Simulation summary

| compound | functional | result |
|---|---|---|
| Li$_{2}$Se(111) [Fm$\bar{3}$m]/CaCN$_{2}$(01$\bar{1}$2) [R$\bar{3}$m] heterojunction | r²SCAN+rVV10 with HSE06 band edges | valence band lineup (Li$_{2}$Se measured from CaCN$_{2}$) 0.55 eV; conduction band lineup (Li$_{2}$Se measured from CaCN$_{2}$) -0.63 eV |
| AlGaAs$_{2}$(112) [P$\bar{4}$m2] [zincblende (110)]/TiO$_{2}$(112) [I4$_{1}$/amd] heterojunction | r²SCAN+rVV10 with HSE06 band edges | valence band lineup (AlGaAs$_{2}$ measured from TiO$_{2}$) 3.27 eV; conduction band lineup (AlGaAs$_{2}$ measured from TiO$_{2}$) 1.43 eV |
| R-3m YOF(0001) on Fm-3m Cs2PbCl6(111) | r²SCAN+rVV10 with HSE06 band edges | valence band lineup (YOF measured from Cs$_{2}$PbCl$_{6}$) 0.44 eV; conduction band lineup (YOF measured from Cs$_{2}$PbCl$_{6}$) 4.67 eV |
| La$_{2}$O$_{3}$(0001) [P$\bar{3}$m1]/BaZnO$_{2}$(10$\bar{1}$0) [P3$_{1}$21] heterojunction | r²SCAN+rVV10 with HSE06 band edges | valence band lineup (La$_{2}$O$_{3}$ measured from BaZnO$_{2}$) -0.47 eV; conduction band lineup (La$_{2}$O$_{3}$ measured from BaZnO$_{2}$) 0.83 eV |